Computed values

a free-standing (-111) film of 6 cation layers cut from monoclinic (P21/c) HfO2, bare, doped with 1 Al for Hf and 1 F for O per 44 Å² cell, dopants in the middle layers by r²SCAN on r²SCAN+rVV10 geometries (remark: not checked against measurements) -> solution energy (taking up corundum and HF and giving off monoclinic HfO2 and H2O) 0.475 eV per Al, magnitude of the change on doping in the vacuum-level step 0.07 eV